{"formula": "BaSrMg₂In₆", "sg": "C222, orthorhombic", "xc": "PET-OMat-S (machine-learned potential)", "S-wave velocity of the polycrystalline material [km s⁻¹]": 1.902, "Debye temperature from elastic constants [K]": 203.4}
{"formula": "ordered GeTe₀.₅S₁.₅", "sg": "C2, monoclinic", "xc": "PBEsol", "S-wave velocity of the polycrystalline material [km s⁻¹]": 1.736, "Debye temperature from elastic constants [K]": 193.0}
{"formula": "Rb₂PdO₂", "sg": "Cmc2₁, orthorhombic", "xc": "PBEsol", "S-wave velocity of the polycrystalline material [km s⁻¹]": 1.742, "Debye temperature from elastic constants [K]": 223.0}
{"formula": "Hf₈Co₄Sn₃Sb", "sg": "Cm, monoclinic", "xc": "PET-OMat-S (machine-learned potential)", "S-wave velocity of the polycrystalline material [km s⁻¹]": 1.864, "Debye temperature from elastic constants [K]": 231.3}
{"formula": "KNaLiRhH₆", "sg": "F4̄3m, cubic", "xc": "r2SCAN", "S-wave velocity of the polycrystalline material [km s⁻¹]": 3.010, "Debye temperature from elastic constants [K]": 451.1}
{"formula": "Cr4Ru8Be3Sn", "sg": "Pm-3m", "xc": "MACE-MPA-0 (machine-learned potential)", "S-wave velocity of the polycrystalline material [km s⁻¹]": 3.055, "Debye temperature from elastic constants [K]": 436.4}
{"formula": "ordered Pd₄Te₀.₅S₀.₅", "sg": "P4̄, tetragonal", "xc": "r2SCAN", "S-wave velocity of the polycrystalline material [km s⁻¹]": 1.882, "Debye temperature from elastic constants [K]": 251.0}
{"formula": "FePd₂SeS", "sg": "Ima2, orthorhombic", "xc": "PET-OMat-S (machine-learned potential)", "S-wave velocity of the polycrystalline material [km s⁻¹]": 2.310, "Debye temperature from elastic constants [K]": 310.3}
{"formula": "ordered Ta₀.₆₂₅Nb₀.₃₇₅Co", "sg": "Cm, monoclinic", "xc": "MACE-MPA-0 (machine-learned potential)", "S-wave velocity of the polycrystalline material [km s⁻¹]": 2.243, "Debye temperature from elastic constants [K]": 310.2}
{"formula": "TaNbRu₃", "sg": "Cmcm, orthorhombic", "xc": "MACE-MPA-0 (machine-learned potential)", "S-wave velocity of the polycrystalline material [km s⁻¹]": 2.069, "Debye temperature from elastic constants [K]": 276.9}
{"formula": "Al2BP2As", "sg": "I-4m2", "xc": "PBEsol", "S-wave velocity of the polycrystalline material [km s⁻¹]": 4.144, "Debye temperature from elastic constants [K]": 524.4}
{"formula": "ordered Al₀.₅In₀.₅N", "sg": "Cmmm, orthorhombic", "xc": "PET-MAD-S 1.6 (machine-learned potential)", "S-wave velocity of the polycrystalline material [km s⁻¹]": 3.776, "Debye temperature from elastic constants [K]": 529.8}